| Compound | Space group | Functional | Remark | me* [m₀] |
|---|---|---|---|---|
| HfLaNaO6Sn | R3 | SCAN+rVV10 | - | 0.66 |
| KRbNa2Cd2Te4 | C222 | r²SCAN+D3(BJ) | - | 0.18 |
| H6NaOsSc | F-43m | PBEsol+D3(BJ) | - | 0.81 |
| AuCs2CuO4 | Amm2 | PBEsol+U | doubtful | 1.96 |
| AlBr5ClLu | P1 | DFT-LDA | - | 0.62 |
| La2O4SeTeY2 | Amm2 | GGA-PBEsol | doubtful | 3.92 |
| C4HfSnTi2 | P3m1 | GGA-PBEsol | - | 0.61 |
| Ga2Se2SrTe2 | Cccm | GGA-PBEsol | - | 0.31 |